First-principles data

MnCo3Fe4 (Pmmm) by PBEsol => volume 11.0 Å³ per atom
Ga4ZnAs4S (R3m) by PBEsol => elastic Debye temperature 336.2 K
Ni4RuTa (F-43m), neutral nickel vacancy defect, 24-atom host supercell, chemical potentials taken from the elemental phases by r2SCAN => formation energy 1.64 eV
TaTe2 (R3m), 2D slab, 2 ML by HSE03+SOC => work function 5.00 eV